First-principles data

Q: What does DFT (PBEsol) give for CCdSe₃ (No. 167)?
A: The elastic constant C33 is 45.15 GPa, the elastic constant C44 is 12.00 GPa, the Poisson's ratio (Hill average) is 0.357, the longitudinal speed of sound in a polycrystal is 3.527 km/s, the transverse speed of sound in a polycrystal is 1.664 km/s and the elastic Debye temperature is 196.4 K.